Calculated properties

According to ωB97X-D3(BJ), gaseous CH2Cl2⁺ (doublet, cation of: dichloromethane) has a zero-point energy of 0.803 eV, a lowest harmonic wavenumber of 310 cm-1 and a highest harmonic wavenumber of 3263 cm-1.